DFT results

1. AgMnInTe$_3$ (#1), Se-on-Te substitution (Se$_{\mathrm{Te}}$) (next to 1 Ag, 1 In and 2 Mn), 1 in 18: DFT (PBEsol) calculated widest band gap in the vicinity of the Fermi level 0.550 eV, calculated E$_{LUMO}$ − E$_{HOMO}$ 0.550 eV
2. ZrGe$_3$O$_8$ (#3): hybrid DFT (HSE06) bulk modulus 237 GPa